* AgLi2CuS2 (space group P-6m2, hexagonal): GGA-PBE cell volume per atom 17 Å³ per atom
* Ga3Al2PAs4 (space group R3m), -1% uniaxial strain along [0001]: GGA-PBE energy relative to the unstrained structure 0.968 meV per atom, uniaxial normal stress (compression negative) -1.281 GPa
* Li3Mg3Ag2 (space group Amm2, orthorhombic), ε_biax = +2% in the (001) plane: GGA-PBEsol density of states within about 0.2 eV of the Fermi energy 0.361 states/eV per atom, energy relative to the unstrained structure 3.230 meV per atom, avg. in-plane stress (+ = tension) 1.522 GPa
* GaAl5P6 (space group Cm): GFN1-xTB (tight binding) cell volume per atom 22 Å³ per atom